{"compound": "CaAg6Ga4", "space_group": "P-6m2, No. 187", "method": "DFT-HSE06", "density of states N(E) averaged over approximately EF ± 0.4 eV [states/eV per atom]": 0.315}